{"compound": "Ru_3 on α-cristobalite SiO2(101) with 4.9 Cl/nm²", "system": "unreacted with the surface", "method": "PBEsol", "remark": "the same calculation in r2SCAN+rVV10 missed its lab check; rests on an intact structure that is metastable against reacting with the surface", "flat-lying to heaped or upright conversion energy [eV]": 0.00}
{"compound": "Ni(tmeda)Cl2* + AlH(CH3)2* → Ni(tmeda)Cl* + AlH(CH3)2Cl* on Al-terminated NiAl(100)", "system": "tmeda: tetramethylethylenediamine", "method": "RPBE//rev-vdW-DF2", "remark": "this method puts whole depositions too far uphill; a bond is so stretched that an adsorbate may be little more than its pieces", "reaction energy at infinite separation of the adsorbed species [eV]": -0.17}
{"compound": "a-In–Ga–Zn–O with cation ratio In:Ga:Zn = 5:1:3", "system": "O atom (of a hydroxyl; neighbours In at 2.18 Å (which has 5 O), In at 2.20 Å (6 O), Zn at 2.38 Å (5 O); H at 0.998 Å; 1.0 Å from the defect) at interstitial H (charge +1; as a hydroxyl; nearest metals Zn at 2.4 Å, Ga at 2.4 Å, In at 2.4 Å, In at 2.5 Å and Zn at 2.6 Å)", "method": "LAK with a full core hole on r2SCAN geometries", "remark": "such values missed their lab check; a learned potential made the glass", "chemical shift of the O K absorption edge onset vs. the same atom with the defect absent [eV]": 2.07, "defect-induced shift of the same atom's O K-edge absorption centroid [eV]": 0.98}
{"compound": "the reaction CH3CH(CH3)OH* → CH3CH(CH2)OH* + H* on Ru(0001) precovered with 1.3 cod per nm²", "system": "1.59 nm² cell, cod: 1,5-cyclooctadiene", "method": "optB88-vdW//rev-vdW-DF2", "remark": "the same calculation in rev-vdW-DF2 missed its lab check on clean surfaces' barriers; the clean surface's cell may differ in width", "change in apparent activation energy relative to the clean surface, both measured from the gas phase [eV]": 0.30}
{"compound": "bixbyite In2O3", "space_group": "Ia-3, No. 206", "system": "point defect Ni_i, charge +4", "method": "HSE06 (partly with r2SCAN force constants) + T-matrix", "remark": "not checked against measurements; the defect's scattering is probably a little low; a charged defect's resonance can depend on the cell's size", "lowest resonant phonon-scattering frequency, sharp or broad, from the scattering phase shifts [THz]": 2.2}
{"compound": "amorphous oxide of In and Ga in the atomic ratio 1:5", "system": "O atom (of a hydroxyl; neighbours Ga at 1.97 Å (which has 5 O), Ga at 2.10 Å (5 O), Ga at 2.23 Å (5 O); H at 0.964 Å; 0.96 Å from the defect) at interstitial H (charge -1; as a hydroxyl; nearest metals Ga at 2.6 Å, Ga at 2.6 Å, Ga at 2.7 Å, Ga at 2.8 Å and Ga at 3.0 Å)", "method": "HSE06 ΔSCF on r2SCAN geometries", "remark": "a learned potential made the glass; metals trap two of the electrons, and in HSE06 such forms are almost never as stable as charge +1; includes a lasting rearrangement of the glass; without the cell's charged background, about 0.2 eV higher per unit of positive charge", "ΔEB(O 1s) with respect to the pristine-film O average [eV]": 1.48}
{"compound": "amorphous oxide of Ga and Zn in the atomic ratio 2:1", "system": "O atom (bonded to 2 Ga and 1 Zn; 2.89 Å from the defect) at an O vacancy holding one H (charge +1; as H on metal; the missing O was bonded to 3 Ga; nearest metals Ga at 1.8 Å, Ga at 1.9 Å, Ga at 2.9 Å, Ga at 3.5 Å and Zn at 3.5 Å)", "method": "r²SCAN", "remark": "such values missed their lab check; a learned potential made the glass", "NQCC C_Q for ¹⁷O [MHz]": 5.23, "quadrupole asymmetry parameter η": 0.14}
{"compound": "the reactant complex of the gas-phase ligand exchange SiBr4 + Al(C2H5)3 → SiBr3CH2CH3 + Al(C2H5)2Br", "system": "singlet", "method": "ωB97X-D3(BJ)", "interatomic distance R(Si-Br) for the bond cleaved during the reaction [Å]": 2.21, "Mayer bond order (MBO) of the Si–Br bond cleaved during the reaction": 1.12, "interatomic distance R(Al-C) for the bond cleaved during the reaction [Å]": 1.97, "Mayer bond order (MBO) of the Al–C bond cleaved during the reaction": 1.04, "d(Si–C) for the bond formed by the reaction [Å]": 3.97, "Si-C Mayer bond order (bond formed by the reaction)": 0.00}
{"compound": "conversion of Al(CH3CH(CH2)CH3)(acac)* to Al(acac)* plus CH3CH(CH2)CH3* on a RuAl(110) slab with a mixed Al/Ru top layer", "system": "acac: acetylacetonate", "method": "r2SCAN+rVV10//rev-vdW-DF2", "remark": "this method puts whole depositions too far uphill; the slab's lower magnetic state isn't used", "reaction energy at infinite separation of the adsorbed species [eV]": 0.25}
{"compound": "the reaction MoCl5* → MoCl4* + Cl* on Mo(321) precovered with 5.4 Al per nm²", "system": "1.11 nm² cell", "method": "RPBE//rev-vdW-DF2", "remark": "the top lies below the separated reactants or products", "transition-state energy relative to the gas-phase reactant [eV]": -3.02}
{"compound": "reaction Si2H6* + Cl* → SiH3SiH2* + HCl* on Si-terminated PtSi(011) (axes b < a < c) precovered with 6.3 Cl per nm²", "system": "1.58 nm² cell", "method": "optB88-vdW//rev-vdW-DF2", "remark": "the same calculation in rev-vdW-DF2 missed its lab check on clean surfaces' barriers; the layer rearranges into a higher form than its reference, and a lower one may exist; the barrier may be too high, as the path starts above the reactants' lowest state; the surface itself rearranges", "E_act vs. separately adsorbed reactants [eV]": 1.64}
{"compound": "amorphous InGaZnO4", "system": "Zn atom (bonded to 5 O; 3.00 Å from the defect) at an O vacancy with one H 2.7 Å away (charge -1; as H on metal; the missing O was bonded to 1 In and 3 Zn; the metals nearest to the vacant site are In at 1.4 Å, Zn at 2.2 Å, Zn at 2.4 Å, Zn at 3.0 Å and In at 3.2 Å)", "method": "LAK on r2SCAN geometries", "remark": "such values missed their lab check; a learned potential made the glass; metals trap two of the electrons, and in HSE06 such forms are almost never as stable as charge +1; includes a lasting rearrangement of the glass", "nuclear quadrupole coupling constant C_Q of ⁶⁷Zn [MHz]": 36.5}
{"compound": "a-Al2O3-coated a-SiO2", "system": "O atom (bonded to 3 Al at 1.74 to 1.95 Å; 2.7 Å from the defect's centre; 3.2 Å into the amorphous Al2O3 from the interface) at an O vacancy with added 2 H (charge 0; 0.8 Å into the amorphous Al2O3 from the interface) in a stack", "method": "HSE06", "remark": "one small model of the interface", "IAO atomic charge of oxygen in the electronic ground state [e]": -0.89}
{"compound": "the second transition state in the aqueous cleavage of the Si-C bond of Si(OH)3-CH3 (a cluster model of a low-k organosilicate) by acid hydrolysis with H3O⁺", "system": "4 further explicit waters, etchant at 1 mol/L, dissociative path; at this point: H transfer", "method": "ωB97M-V/SMD//B3LYP-D4", "net atomic charge of the silicon centre from intrinsic atomic orbitals [e]": 1.97, "leaving-carbon IAO charge [e]": -0.69}
{"compound": "β-Ga2O3", "space_group": "C2/m", "system": "Ti on Ga's site next to a vacancy of O, on the Ga site with 6 O neighbours at a mean 2.00 Å and the O site with 4 Ga neighbours at a mean 2.01 Å, net spin 1 μB at charge +2 and 0 μB at charge +1, in a metastable form at charge +1", "method": "HISS", "remark": "one charge is never the lowest (negative U); it has rearranged away from the named sites; the pair isn't bound at some charges; the carrier changes its orbital on the way; one vibration describes it poorly; from an extrapolated curve; such barriers missed their lab check, and real ones can be far lower", "Marcus barrier height for electron trapping at the defect with charge +2 [eV]": 0.12}
{"compound": "hexagonal GaN", "system": "point defect Pt_i, charge +4, atom: Ga with 4 N at 1.82 to 2.19 Å, 1 Pt at 2.45 Å and 1 Ga at 2.61 Å, 2.5 Å from the defect", "method": "HSE06 ΔSCF on r2SCAN geometries", "remark": "such values missed their lab check, which had only other elements", "Ga 2p BE shift vs. pristine crystal [eV]": 2.61}
{"compound": "4H-SiC", "space_group": "P63mc, No. 186", "system": "point defect Ru_Si, on the hexagonal site of Si, net spin 0 μB at charge 0 and 1 μB at charge -1", "method": "HSE06", "ε(0/-) − Ev [eV]": 2.71, "Ec − ε(0/-) [eV]": 0.43}
{"compound": "Al3Hf", "space_group": "I4/mmm, No. 139", "system": "0.2 at.% excess Al, D022 structure", "method": "PBEsol + transition-state theory with r2SCAN vibrations", "remark": "the same calculation in r2SCAN missed its lab check on diffusion in compounds; a lower path may exist", "activation energy for net-transport (non-tracer) diffusion of Hf along the c axis at 300 °C [eV]": 4.71, "base-10 logarithm of the net-transport diffusion coefficient of hafnium along [001], as distinct from its tracer value, in cm²/s at 100 °C": -65.4, "base-10 logarithm of the net-transport diffusion coefficient of hafnium along [001], as distinct from its tracer value, in cm²/s at 300 °C": -43.2, "base-10 logarithm of the net-transport diffusion coefficient of hafnium along [001], as distinct from its tracer value, in cm²/s at 400 °C": -37.1}
{"compound": "LiF(100)", "system": "ligand transfer F* + SiHCl(CH3)2 → H* + SiFCl(CH3)2, which hands H to a top Li atom (originally bonded to 5 F), 1.18 nm² cell", "method": "r2SCAN+rVV10", "remark": "not checked against measurements; a surface atom is also pulled from its site; the product has a lower form", "reaction energy from the separated reactants to the separated products [eV]": 3.19, "desorption energy of the product molecule [eV]": 0.85}
{"compound": "InAl3P4", "space_group": "P-43m, No. 215", "system": "point defect O_i, an ordered alloy", "method": "r²SCAN", "Q_Bader(O), q = 0 [e]": -1.66, "Q_Bader(O), q = -2 [e]": -1.73}
{"compound": "unsupported 6-cation-layer (010) slab cleaved from ferroelectric o-HfO2 (Pca21)", "system": "polar axis c, 2×1 cell, bare, doped with 1 Si for Hf per 53 Å² cell, dopants in the second cation layer at the face with the higher vacuum level before doping", "method": "r2SCAN on r2SCAN+rVV10 geometries", "remark": "not checked against measurements", "energy to dissolve Si, consuming low cristobalite and producing monoclinic HfO2 [eV per Si]": 0.707, "vacuum-level step of the doped film minus that of the undoped film (each as the originally higher-level face minus the other) [eV]": -0.27}
{"compound": "the reaction CHCCCHCCHO* → CHCCCHCCO* + H* on Ir(100)", "method": "rev-vdW-DF2", "remark": "this method missed its lab check", "forward barrier Ea,fwd, referenced to the adsorbed reactant [eV]": 0.66}
{"compound": "8-formula-unit perovskite SrZrO3 cell containing 1 Sc in place of Zr and 1 H on interstitial sites", "system": "lowest arrangement found, stress-free, space group P1, pseudocubic axes a ≤ b ≤ c", "method": "PBEsol", "remark": "the same calculation in PBEsol on the r2SCAN+rVV10 structure missed its lab check", "ε∞ along a": 4.63, "electronic dielectric constant ε∞ along b": 4.62, "optical dielectric constant along the c axis": 4.54}
{"compound": "tetragonal (P42/nmc) phase of ZrO2 doped with Ga on 12.5% of cation sites, with 3.12% of the O sites vacant for charge compensation", "system": "clamped to the polar phase's (111) plane at 0% biaxial strain, in its own lowest orientation, one quasi-random Zr28Ga4O62 cell", "method": "PBEsol", "remark": "not checked against measurements; the tetragonal cell is distorted, and is tetragonal only on average", "direction-averaged optical permittivity": 5.37}
{"compound": "Co(0001) with 1.2 F per nm² on its terrace", "system": "etch step *Co + *F → CoF(g) (the Co is an adatom, and takes F from the terrace), 0.84 nm² cell", "method": "RPBE//r2SCAN+rVV10", "remark": "not checked against measurements; the open-shell product is less sure", "overall barrier including desorption (largest rise from any state to a later one) [eV]": 2.77}
{"compound": "bare Al(111)", "system": "Cl atom (bonded to Al of the surface) of reacted Si2Cl6 (split into Cl5Si2 (on Al) and Cl (on Al)), coverage 0.91 per nm²", "method": "PBEsol ΔSCF on r2SCAN+rVV10 geometries", "remark": "its lab check passed, but had no case like this; other products may be lower", "Cl 2p3/2 core-level binding energy relative to EF (calibrated against one experimental peak) [eV]": 198.26}
{"compound": "a Si dangling bond (backed by two O and one Si) with B in place of the Si near the interface of SiO2 on Si(001) (model 2)", "system": "0.9 Å into the amorphous SiO2 from interface 1", "method": "HISS", "remark": "one site in one model; shallow levels aren't counted", "defect charge stable across the Si bandgap [e]": 0.00}
{"compound": "H_i near the SiO2/Si0.75Ge0.25(110) interface, Si0.75Ge0.25 coherently strained to Si", "system": "9.4 Å into the Si0.75Ge0.25 from interface 2, bonded to 1 Ge + 1 Si at charge +1, bonded to 1 Si at charge -1", "method": "r²SCAN", "remark": "one site in one model; includes a wider rearrangement of the stack; its depth differs with its charge; the same calculation in HSE06 missed its lab check", "Hubbard U of the defect level, U_eff, with q = 0 as the middle charge state [eV]": -0.27}
{"compound": "Si2N2O", "space_group": "Cmc21", "system": "Al on Si's site next to Al on Si's site, in its lowest form at each charge", "method": "HSE06", "remark": "the supercell may bias an open shell's anisotropy; not checked against measurements", "CTL (+1/0) referenced to the valence band edge, cell volume changed hydrostatically by -1.5% [eV]": 0.025, "CTL (+1/0) referenced to the valence band edge, -2% in-plane biaxial strain on (001) [eV]": 0.125, "(+1/0) charge transition level above the VBM at -1% strain under uniaxial stress along [100] [eV]": 0.023}
{"compound": "RuAl(110)/Pca2_1-Hf0.5Zr0.5O2(001)/RuAl(110) heterostructure under short-circuit boundary conditions", "system": "8 cation planes thick, ordered alloy, CsCl-type RuAl strained to fit the film, abrupt single-domain model, polarization counted from cubic fluorite, with 1/2 N added for each outermost cation at its top interface, at the bottom electrode", "method": "TASK on r2SCAN+rVV10 geometries", "remark": "the same calculation in r2SCAN+rVV10 missed its lab check; includes any change in the interface's bonding", "change in electron Schottky barrier height on polarization reversal (P away from minus toward the electrode) [eV]": -0.08}
{"compound": "polar orthorhombic (Pca21) Hf0.5Zr0.5O2 with Ba on 6.25% of the cation sites and Nb on 12.5% of the cation sites", "system": "stress-free, one quasi-random Hf13Zr13Nb4Ba2O64 cell, uniform polarization reversal with the polar and spacer layers swapping roles", "method": "HSE06 on r2SCAN+rVV10 geometries", "remark": "another path to the same state is lower", "theoretical energy gap (at the transition state) [eV]": 4.2}
{"compound": "HfC", "space_group": "Fm-3m, No. 225", "system": "dissolved Ta, rich limits set by the pure elements or spontaneous vacancies, ignoring other compounds", "method": "PBEsol on r2SCAN geometries", "remark": "not checked against measurements", "activation energy for interstitial diffusion at equilibrium under Hf-rich conditions, referenced to the most stable site [eV]": 12.05, "activation energy for interstitial diffusion at equilibrium under C-rich conditions, referenced to the most stable site [eV]": 13.27}